Calculated properties

formula & system & functional & remark & result \\
\hline
dissociation of adsorbed Si$_2$H$_6$ into 2 adsorbed SiH$_3$ on Mo(110) with 4.5 preadsorbed N(CH$_3$)$_2$ per nm² & 1.12 nm² surface supercell & optB88-vdW//rev-vdW-DF2 & not checked against measurements; it may split as it lands; the layer rearranges into a higher form than its reference, and a lower one may exist & reaction energy (each species adsorbed separately) -2.47 eV \\
the reaction Al(CH3)2* + RhCl3* → Al(CH3)2Cl* + RhCl2* on Rh(111) & - & optB88-vdW//rev-vdW-DF2 & this method puts whole depositions too far uphill & reaction energy (each species adsorbed separately) -0.01 eV \\
CH$_2$CHCHC* → CHCHCHC* + H* on Ir(111) & - & rev-vdW-DF2 & not checked against measurements & reaction energy (each species adsorbed separately) -0.04 eV \\
bare W(110) slab & reaction MoF6 → MoF5* + F* at a full inhibitor layer of acetic acid (bound by AcOH → C2H3O2* + ½ H2; 7.4 per nm²), less one molecule per cell,, 1.48 nm² surface unit cell & rev-vdW-DF2//r²SCAN+rVV10 & not checked against measurements; a product has no bond to the surface, and might desorb & reaction energy (from the separated reactants to the adsorbed products) -1.80 eV \\
bare Ru(0001) slab & reaction [C6H13S]* + HfCl4 → Cl* + [C6H13S]HfCl3* at a full inhibitor layer of hexanethiol (bound by HexSH → C6H13S* + ½ H2; 5.7 per nm²), less one molecule per cell,, 1.57 nm² surface unit cell & r²SCAN+rVV10 & not checked against measurements & reaction energy (from the separated reactants to the adsorbed products) -1.06 eV; reaction energy (from the separated reactants to the separated products) 2.31 eV \\
a-HfO$_2$ with a surface OH coverage of 6.7 per nm² & reaction O-[C4H12NSi]* + Hf(OtBu)4 → O-Hf(OtBu)3* + [C4H12NSi]OtBu (Hf(OtBu)4 = tetrakis(tert-butoxo)hafnium) at a full inhibitor layer of bis(dimethylamino)dimethylsilane (bound by SiMe2(NMe2)2 + H* → SiC4H12N* + C2H7N; 1.7 per nm²), less one molecule per cell,, 1.19 nm² surface unit cell & optB88-vdW//r²SCAN+rVV10 & not checked against measurements; one patch of a glass that a learned potential made & reaction energy (from the separated reactants to the adsorbed products) -0.96 eV; reaction energy (from the separated reactants to the separated products) -0.08 eV \\
amorphous SiO2 with 4.1 OH per nm² & reaction O-H* + RuO4 → O-RuO3(OH)* at a full inhibitor layer of butanoic acid (bound by nPrCOOH + OH* → C4H7O2* + H2O; 3.4 per nm²), less one molecule per cell,, 1.45 nm² cell & HSE06-D3(BJ)//r²SCAN+rVV10 & not checked against measurements; its electronic state is in doubt; one patch of a glass that a learned potential made; the slab has a lower form & reaction energy (from the separated reactants to the adsorbed products) 0.74 eV \\
a-Al$_2$O$_3$ with a surface OH coverage of 7.2 per nm² & reaction C6H6O3P* + H* → C6H6 + HO3P* at a full inhibitor layer of phenylphosphonic acid (bound by PhPO3H2 + OH* → PC6H6O3* + H2O; 3.6 per nm²), 1.11 nm² surface unit cell & rev-vdW-DF2//r²SCAN+rVV10 & r2SCAN+rVV10 missed its lab check on layers' densities and losses; one patch of a glass that a learned potential made; the slab has a lower form & reaction energy (to the adsorbed products) -0.28 eV; reaction energy (to the separated products) 0.19 eV; desorption energy of the gaseous product 0.48 eV \\
the reaction P2* → 2 P* on Al/Ir-terminated IrAl(110) & - & r²SCAN+rVV10//rev-vdW-DF2 & not checked against measurements; an adsorbate's atoms are at most weakly bonded to each other & reaction energy (each species adsorbed separately) -0.14 eV \\
elementary step *OH → *H + *O on the Si-terminated (110) surface of Mo$_3$Si & - & RPBE//rev-vdW-DF2 & not checked against measurements & reaction energy (each species adsorbed separately) 0.34 eV \\